Task: estimate the HSE06 on r2SCAN geometries result for a Ga atom (bonded to 4 O; 3.34 Å from the defect) at interstitial H (charge +1; as a hydroxyl; nearest metals Ga at 2.5 Å, Ga at 2.5 Å, Ga at 2.7 Å, Ga at 3.3 Å and Ga at 3.5 Å) in In-Ga-O in the amorphous phase (In:Ga at. ratio 1:2) (remark: such values missed their lab check; a learned potential made the glass).
Answer: C_Q(⁷¹Ga) 30.3 MHz

Task: estimate the PBEsol (partly with r2SCAN force constants) + T-matrix and Boltzmann transport result for the phosphorus monovacancy (V_P) in zincblende InP [F-43m] (q = +3, defect density 1×10²⁰ cm⁻³, RTA at 300 K, without phonon-carrier scattering) (remark: the same calculation in r2SCAN missed its lab check on dopants that give free carriers; the defect's scattering is probably a little low; a lower structure may have been missed; this charge state may not be the stable one).
Answer: phonon frequency f_50 at 50% of the accumulated κ_ph 0.75 THz and cutoff phonon mean free path for 50% accumulation of κ_lat 430 nm

Task: estimate the rev-vdW-DF2 result for Co/Si-terminated CoSi(100) with adsorbed SiH3SiH (remark: this method missed its lab check).
Answer: formation energy relative to SiH4(g) and H2(g) -1.91 eV

Task: estimate the ωB97X-D3(BJ) result for gaseous NbF5⁺ (doublet, cation of: niobium pentafluoride).
Answer: ZPE correction 0.286 eV, lowest harmonic vibrational frequency 56 1/cm and ω_max (harmonic) 830 1/cm

Task: estimate the HSE06 on r2SCAN geometries result for an O atom (bonded to 3 Ga; 3.80 Å from the defect) at interstitial H (charge +1; as a hydroxyl; nearest metals Ga at 2.4 Å, Ga at 2.5 Å, Ga at 2.7 Å, Ga at 3.1 Å and Ga at 3.3 Å) in amorphous Ga2O3 (remark: such values missed their lab check; a learned potential made the glass; includes a lasting rearrangement of the glass).
Answer: ¹⁷O C_Q 5.90 MHz

Task: estimate the RPBE result for Al2O3 [R-3c] (corundum lattice, stretched along [10-11] with full lateral and shear relaxation).
Answer: true tensile stress at 1% strain 3.41 GPa, true tensile stress at 2.5% strain 8.10 GPa, true tensile stress at 5% strain 14.7 GPa, true tensile stress at 7.5% strain 19.6 GPa, true tensile stress at 10% strain 22.8 GPa and true tensile stress at 12.5% strain 23.9 GPa

Task: estimate the ωB97M-V/SMD//B3LYP-D4 result for OH⁻-mediated Si–Si scission of SiH2(OH)-Si(SiH3)2GeH3 (a cluster representing SiGe) in aqueous medium (associative pathway, 3 additional explicit waters, etchant concentration 1 mol/L) (remark: this method missed its lab check).
Answer: electronic energy of the post-reaction complex with respect to the separated reactants -162.1 kJ/mol

Task: estimate the r2SCAN+rVV10 result for the reaction PH3(g) + H* → PH2* + H2(g) (exchange with a surface group; the two bonds swap partners) at a surface Ge atom on hydrogen-passivated germanium (110) surface (A = 1.36 nm² per surface cell) (remark: not checked against measurements).
Answer: energy barrier measured from the adsorbed state 2.10 eV, TS energy vs. separated reactants 1.95 eV, backward barrier from the adsorbed products 2.28 eV and maximum uphill energy along the full pathway through desorption, from any state to any later one 2.10 eV

Task: estimate the r2SCAN ΔSCF on r2SCAN+rVV10 geometries result for an F atom (bonded to Hf of the surface) of reacted ClF3 (split into ClF (with no bond to the surface) and 2 × F (on Hf)) on amorphous HfO2 bearing 6.7 OH groups per square nanometer (surface coverage 0.84 nm⁻²) (remark: not checked against measurements; one small patch, and a learned potential made the glass; other products may be lower).
Answer: chemical shift ΔE_b of the F 1s photoelectron line against its mean position for the different Cl-bonded F atoms in ClF3 vapour -4.94 eV, initial-state part of the F 1s shift (relative to F bonded to Cl in gaseous ClF3, the mean over its unlike such atoms) -3.44 eV and final-state (screening) part of the F 1s shift (relative to F bonded to Cl in gaseous ClF3, the mean over its unlike such atoms) -1.50 eV

Task: estimate the LC-ωPBE-D3(BJ)/SMD//B3LYP-D4 result for the reaction of the F⁻ anion with Ge(SiH3)(OH)2–SiH3 (model compound for SiGe) that cleaves the Ge–Si linkage in water (associative pathway, 3 additional explicit waters, etchant concentration 1 mol/L) (remark: this method missed its lab check).
Answer: G_rel of the product complex (25 °C, reference: infinitely separated reactants) 16.5 kJ/mol

Q: What does HSE06 ΔSCF on r2SCAN+rVV10 geometries give for a surface Si atom (bonded to 3 N, and to C of the adsorbate; 0.5 Å above the adsorbate-free surface's top heavy atom) beside reacted AlMe2Cl (split into CH3Al (on N), CH3 (on Si) and Cl (on Si)) on bare β-Si3N4(10-10) (coverage 0.76 per nm²) (remark: its lab check passed, but had no case like this; other products may be lower)?
A: The binding energy E_b of the silicon 2p3/2 level with respect to the vacuum level of the surface without adsorbates (calibrated to one measured line) is 107.57 eV and the Si 2p3/2 chemical shift referenced to the substrate's own Si 2p3/2 line is 0.13 eV.

Q: What does scalar-relativistic r2SCAN give for an isolated pair of neutral Zr and Sb atoms (lowest electronic state found, relative to the separate atoms) (remark: not checked against measurements; r2SCAN's free Zr atom has a configuration that isn't the lowest in CCSD(T))?
A: The pair interaction energy at an interatomic distance of 1.8 Å is 8.908 eV, the pair interaction energy at an interatomic distance of 2 Å is 2.180 eV, the pair interaction energy at an interatomic distance of 2.2 Å is -1.126 eV and the pair interaction energy at an interatomic distance of 2.4 Å is -2.304 eV.